SevenNet-0 (machine-learned potential) predicts that orthorhombic ordered Ba$_{0.5}$Sr$_{0.5}$PbO$_{3}$ (No. 44) (remark: doubtful: the cell and its end members may not have kept one structure) has an energy of mixing from BaPbO3 and SrPbO3 in the Imma structure of 4.043 meV/atom.